Simulation summary

amorphous Ga-Zn oxide (Ga:Zn = 5:1), O atom (bonded to 3 Ga; 3.06 Å from the defect) at interstitial H (charge +1; as a hydroxyl; nearest metals Ga at 2.5 Å, Ga at 2.6 Å, Ga at 3.1 Å, Ga at 3.4 Å and Ga at 3.5 Å) by LAK on r2SCAN geometries (remark: such values missed their lab check; a learned potential made the glass) -> nuclear quadrupole coupling constant C_Q of ¹⁷O 4.56 MHz
gaseous In(allyl), name: (allyl)indium by binary-encounter-Bethe (BEB) theory on G0W0 levels//ωB97X-D3(BJ) (remark: this method missed its lab check; a structure keeps a stray imaginary mode) -> total electron ionization (EI) cross-section maximum 13.4 Å²